Calculated properties

LaMoSbO6 (Pnna) by r2SCAN -> volume per atom 14.8 Å^3/atom
HgOS (Ama2) by r2SCAN+rVV10 -> volume per atom 19.2 Å^3/atom
NaLiZnB2O5 (P-1) by r2SCAN -> volume per atom 11.2 Å^3/atom
Ta2Sn3Zn2O13 (P-1, triclinic) by r2SCAN -> volume per atom 11.7 Å^3/atom